Calculated properties

r2SCAN+rVV10 on rescaled r2SCAN geometries predicts that Ar interstitial migration in Ta (Im$\bar{3}$m, #229) (remark: not checked against measurements) has a migration barrier for diffusion in three dimensions (without zero-point energy) of 0.67 eV and a migration barrier for diffusion in three dimensions (with zero-point energy from r2SCAN) of 0.66 eV.
DFT (r2SCAN) gives an O atom (bonded to 4 Zn; 3.17 Å from the defect) at an O vacancy (charge +2; the missing O was bonded to 4 Zn; nearest metals Zn at 2.3 Å, Zn at 2.4 Å, Zn at 2.6 Å, Zn at 3.3 Å and Zn at 3.4 Å) in amorphous gallium zinc oxide with an atomic Ga:Zn ratio of 1:5 (remark: not checked against measurements; a learned potential made the glass; without the cell's charged background, about 0.2 eV higher per unit of positive charge; with the core hole its sign may differ) an initial-state O 1s binding-energy shift (relative to its element's mean in the defect-free film) of 0.68 eV and an initial-state O 1s binding-energy shift (relative to the same atom without the defect) of 0.54 eV.
hybrid DFT (HSE06) predicts that Mg-site Ni in rock salt MgO (charge -1, spin 1/2, about D2h symmetry, nucleus: Ni with 6 O at 2.15 to 2.26 Å, part of the defect and with the most spin) (remark: not checked against measurements) has a quadrupole coupling eQVzz/h of ⁶¹Ni of 98.8 MHz and a field-gradient asymmetry η of 0.27.
rev-vdW-DF2 predicts that SiH$_{2}$Cl$_{2}$ adsorbed on Ru/Si-terminated CsCl-type RuSi(110) precovered with 12.3 O per nm² (0.97 nm² surface supercell) (remark: the surface itself rearranges; it may split as it lands; the layer has a lower arrangement that the search missed; the search may have missed a lower arrangement of the layer; may include a further rebuilding of the surface) has a Cl-Si bond length within the adsorbate of 2.06 Å and a Si-H bond length within the adsorbate of 1.48 Å.
r2SCAN ΔSCF on r2SCAN+rVV10 geometries predicts that a Ta atom (bonded to 5 F, and to O of the surface) of intact adsorbed TaF5 on trimethylsilylated α-cristobalite SiO$_{2}$(101) (2.4 OSiMe3/nm², 2.4 OH/nm²) (0.61 nm⁻² coverage) (remark: not checked against measurements; one of several forms of this termination; less sure for a transition metal in a compound) has an initial-state part of the Ta 4f7/2 shift (relative to Ta bonded to 5 F in gaseous TaF5) of -0.96 eV.
r2SCAN+rVV10 predicts that an SnS-type monolayer of Pb$_{2}$SSe (Pb and S above, Pb and Se below) (homogeneous ferroelectric switching, lattice constants fixed, s the path length over all atoms) (remark: not checked against measurements) has a polar displacement of the metals along the armchair axis at s = 0.34 Å of -0.09 Å, a polar displacement of the metals along the armchair axis at s = 0.38 Å of -0.11 Å and a polar displacement of the metals along the armchair axis at s = 0.42 Å of -0.13 Å.
LC-ωPBE-D3(BJ)/SMD//B3LYP-D4 with no outer waters predicts that the aqueous conversion of [Hf(C6H12NO3)(OH)(H2O)2] (capped octahedral, singlet, ligand bound by 3 alcohol O and 1 amine N) to [Hf(C6H12NO3)(OH)(H2O)] (octahedral, singlet, ligand bound by 3 alcohol O and 1 amine N) (balanced by liquid water; ligand, in any protonation state: triethanolamine) (remark: not checked against measurements) has a standard Gibbs energy change at 25 °C of -4.6 kJ/mol.
ωB97M-V//ωB97X-D3(BJ) predicts that the complex of Sn(C$_{2}$H$_{5}$)Cl with Al(C$_{2}$H$_{5}$)$_{2}$Cl formed when SnCl$_{2}$ and Al(C$_{2}$H$_{5}$)$_{3}$ exchange ligands in the gas phase (total electron spin 0) (remark: not checked against measurements) has an enthalpy at 298 K relative to the separated reactants of -151.5 kJ/mol.
DFT (r2SCAN) gives bulk InSb (F-43m) in which 3.12% of the antimony sites are occupied by tin (impurity density 4.5×10²⁰ cm⁻³) (neutral dopants in a periodic supercell, lattice constants fixed at the undoped r2SCAN+rVV10 values, without SOC) (remark: the same calculation in HSE06 missed its lab check) a computed change in the band gap on doping (between the host-like band edges) of -0.023 eV.
DFT (r2SCAN) predicts that lithium at the Σ5 (310)[001] symmetric tilt grain boundary in fcc copper (most stable solute configuration, Γ = 1/0.81 atoms/nm²) has a shortest Li-Cu distance from the solute of 2.64 Å, a Bader charge of the Li solute of 0.86 e and a Voronoi volume of the Li solute of 14.7 Å³.
r2SCAN+rVV10 gives one Ar atom in amorphous Y2O3 (at one cell's lowest site, centred 2.14 Å from the nearest atom of the undisturbed glass, closest contact Ar to Y 2.73 Å, at rest) (remark: a learned potential made the glass; bonds of the glass change) a Bader charge of Ar of -0.05 e, a largest displacement of an atom of the glass of 0.92 Å and a strain energy of the glass of 0.60 eV.
DFT (r2SCAN) predicts that sulfur replacing silicon at the Frank partial dislocation bordering an inserted extra plane in Si (Fd$\bar{3}$m, #227) (Burgers vector 1/3⟨111⟩, line along ⟨110⟩, fault plane (111), core structure: 5/7 ring, with every atom fourfold, one defect per 15.4 Å of line) (remark: not checked against measurements) has a transition level above the bulk valence band (+1/0, at the core) of 0.36 eV, a transition level above the bulk valence band (+2/+1, in the bulk) of 0.23 eV and a transition level above the bulk valence band (+1/0, in the bulk) of 0.58 eV.
ωB97M-V without VV10//ωB97X-D3(BJ) predicts that gaseous Te(NH2)(NEt2) (name: amido(diethylamido)tellurium) has a dipole moment of 1.89 D.
PBEsol on HSE06 geometries predicts that Al on Ge's site next to F on O's site in α-quartz GeO2 (P3121) (charge +1, spin 1/2, about C1 symmetry, nucleus: Al with 3 O at 1.68 to 1.82 Å and 1 F at 1.77 Å, part of the defect, 1.82 Å from the atom with the most spin) (remark: HSE06, which gave the structure, may spread the hole too far) has a quadrupole coupling eQVzz/h of ²⁷Al of -16.5 MHz and a net spin on the atom (in its Voronoi cell) of -0.010 electrons.
optB88-vdW//rev-vdW-DF2 predicts that dissociation of adsorbed SiH$_{3}$Cl into SiH$_{2}$Cl* and H* on Si-terminated CoSi$_{2}$(111) bearing 1.3 ⁱPr-amd per nm² (1.49 nm² cell, iPr-amd: N,N'-diisopropylacetamidinate) (remark: the same calculation in rev-vdW-DF2 missed its lab check on clean surfaces' barriers; any barrier to entering the layer is left out; DFT didn't follow the whole path) has an energy of the transition state relative to the gas-phase reactant of 0.25 eV.
r2SCAN+rVV10 gives the band of the C-H stretch of CH bonded to two C and Ru (8 modes per cell) at the reacting site after the step RuCp2 → C10H9Ru* + H* (RuCp2 dissociates at a C-H bond of a ring) on Ru(0001), with a quarter layer of O in hcp hollows (2×2) (1.0 nm² cell) (remark: such values missed their lab check in r2SCAN+rVV10; the product may have lower forms) a harmonic wavenumber (intensity-weighted mean) of 3225 cm-1, an anharmonic wavenumber (Morse estimate) of 3099 cm-1 and a harmonic wavenumber with D in place of H of 2395 cm-1.
r2SCAN on HSE06 geometries predicts that Si-site Al next to Si-site Al in 4H-SiC (P6$_{3}$mc, #186) (4H polytype, charge -1, spin 1/2, on the hexagonal site of Si and the hexagonal site of Si, about Cs symmetry, nucleus: C with 4 Si at 1.87 to 1.89 Å, 2.99 Å from the atom with the most spin, mean of 2 alike) (remark: in a test radical the isotropic part was over 25% off the all-electron value) has an isotropic ¹³C hyperfine coupling a of 3.20 MHz and an axial ¹³C hyperfine coupling b (A∥ = a + 2b) of 2.68 MHz.
r2SCAN on r2SCAN+rVV10 geometries predicts that a free-standing (101) film of 6 cation layers cut from tetragonal (P42/nmc) Hf0.5Zr0.5O2 (indexed on a 3.6 × 3.6 × 5.2 Å cell, Hf and Zr in alternate planes, with 2 H2O taken up on each face, doped with 2 Y for Hf and 1 O vacancy per 45 Å² cell, dopants in the outermost cation layer at the face with the higher vacuum level before doping) (remark: not checked against measurements; sensitive to the arrangement of H) has a change on doping in the vacuum-level step (face with the higher vacuum level before doping minus face with the lower vacuum level before doping) of -1.64 eV.
PBEsol ΔSCF on r2SCAN+rVV10 geometries gives a Si atom (in C6H16NSi; bonded to 2 H and N, and to N of the surface) of reacted SiH3(NiPr2) (split into C6H16NSi (on Al and N) and H (on Al)) on bare AlN(10-10) (coverage 1.08 per nm²) (remark: its lab check passed, but had no case like this; other products may be lower) a core-level Si 2p3/2 binding energy (from the vacuum level of the adsorbate-free surface, calibrated to one measured line) of 106.39 eV.
ωB97X-D3(BJ) gives the ligand-exchange pathway from WH$_{2}$Br$_{3}$ + AlH$_{3}$ to WH$_{3}$Br$_{2}$ + AlH$_{2}$Br in the gas phase an activation entropy at 298 K and 1 bar (from separated reactants, doublet path) of -172.7 J/(mol K) and a zero-point contribution to the activation enthalpy (from separated reactants, doublet path) of 16.2 kJ/mol.
HSE06 on r2SCAN+rVV10 geometries predicts that wurtzite ZnO with 4 Be for Zn in 16 formula units (one quasi-random cell, stress-free, space group P1) (remark: not checked against measurements; the wurtzite cell's phonons weren't tested) has a computed band gap of 3.4 eV.
r2SCAN+rVV10 predicts that Pd at an interstitial site in ZnMgSe$_{2}$ (P$\bar{4}$m2, #115) (chemically ordered alloy) (remark: this charge state isn't settled) has a Bader charge of the Pd atom (defect charge +2) of 0.22 e.
ωB97M-V/SMD//B3LYP-D4 gives the oxidation of a model Si(100) site by ClO⁻ in water (Si-Si bond of SiHF-Si, edge of a Si10 cage with H caps) (3 additional explicit water molecules, 1 M etchant, single-step oxidation, alternative to the lowest pathway found) (remark: this method missed its lab check; only the oxidant's O transfer was searched, and its Cl transfer may be much faster) a Gibbs energy barrier at 25 °C (largest rise from the reactants or any minimum reached first) of 36.8 kJ/mol.
ωB97M-V//ωB97X-D3(BJ) gives the gas-phase ligand exchange Ti(CH3)2CpCl + Al(CH3)3 → Ti(CH3)3Cp + Al(CH3)2Cl (remark: not checked against measurements; the saddle lies below the separated products) an activation enthalpy at 298 K (from separated reactants, singlet path) of -32.4 kJ/mol.
DFT (r2SCAN) gives Pt-site Cd in Al$_{2}$Pt (Fm$\bar{3}$m, #225) (remark: not checked against measurements) a solution energy (against bulk Cd and bulk Pt) of 3.38 eV.
rev-vdW-DF2 with HSE06 band edges predicts that Se-site As in Zn$_{7}$MgSe$_{8}$ (F$\bar{4}$3m, #216) (ordered alloy, 16e site, CN = 4 (Zn), mean bond 2.47 Å, μ$_{i}$ set to the pure elemental phases) (remark: not checked against measurements) has a formation energy with Fermi level in mid gap of 1.69 eV and a most stable charge with Fermi level in mid gap of -1 e.
r2SCAN+rVV10//rev-vdW-DF2 gives the reaction SiH4* + Br* → SiH3* + HBr* on Sc/Si-terminated ScSi(010) (axes c < a < b) (remark: not checked against measurements) a reaction energy (each species adsorbed separately) of 2.54 eV.
DFT (r2SCAN) gives a Ga atom (bonded to 4 O; 3.92 Å from the defect) at interstitial H (charge -1; as a hydroxyl; nearest metals Ga at 2.4 Å, In at 2.7 Å, Ga at 3.0 Å, Ga at 3.3 Å and Ga at 3.4 Å) in a-InGaZnO (In:Ga:Zn = 1:4:1) (remark: such values missed their lab check; a learned potential made the glass; metals trap two of the electrons, and in HSE06 such forms are almost never as stable as charge +1; includes a lasting rearrangement of the glass) a quadrupole coupling C_Q of ⁷¹Ga of 14.9 MHz and a field-gradient asymmetry η of 0.84.
harmonic transition-state theory on rev-vdW-DF2 gives the reaction MoO2Cl* → MoOCl* + O* on Si-terminated Mo3Si(110) precovered with 8.9 O per nm² (1.35 nm² cell) (remark: this method missed its lab check on clean surfaces' barriers; the surface itself rearranges; the layer rearranges into a higher form than its reference, and a lower one may exist; the layer has a lower arrangement that the search missed; the barrier may be far too high, as the path may not begin at the reactant's lowest pose) a log10 of the forward rate constant in s⁻¹ (200 °C) of 6.5, a log10 of the forward rate constant in s⁻¹ (300 °C) of 7.6 and a log10 of the forward rate constant in s⁻¹ (400 °C) of 8.4.
HSE06 ΔSCF on r2SCAN+rVV10 geometries gives a surface Ti atom (bonded to 5 O, and to Cl of the adsorbate; 1.3 Å below the adsorbate-free surface's top heavy atom; one of 2 alike) beside the adsorbed product of the step Si2Cl6 → SiCl3* + SiCl3* (SiCl3 = trichlorosilyl) on bare TiO$_{2}$ rutile (110) surface (0.87 nm⁻² coverage) (remark: its lab check passed, but had no case like this; its calibration, in a metal, may not carry over; the product may have lower forms; less sure, as electrons probably drifted into a level that the hole pulls down; less sure for a transition metal in a compound) a core-level Ti 2p3/2 binding energy (from the vacuum level of the adsorbate-free surface, calibrated to one measured line) of 463.92 eV.
hybrid DFT (HSE06) predicts that O-site N in ZrHfO$_{4}$ (Pc, #7) (O position, neighbour shell 2 Hf + 2 Zr averaging 2.19 Å, spin moment 0 μB at q = +7, 1 μB at q = +6, metastable at q = +6) (remark: it has rearranged away from the named sites; one charge is never the lowest (negative U); an unsure charge correction; a lower structure may be missing; the host also self-traps holes; from an extrapolated curve; such barriers missed their lab check, and real ones can be far lower) has a Marcus capture barrier (hole capture at charge +6) of 1.63 eV.
r2SCAN+rVV10 on rescaled r2SCAN geometries gives Cl at an interstitial site in V (Im$\bar{3}$m, #229) (p(HCl) = p(H$_{2}$) = 1 bar, assuming no compound formation) (remark: not checked against measurements; run without spin, though r2SCAN would give the crystal moments) a log10 of the solubility in Cl atoms per host atom (100 °C) of -26.2, a log10 of the solubility in Cl atoms per host atom (400 °C) of -16.8 and a log10 of the solubility in Cl atoms per host atom (800 °C) of -12.3.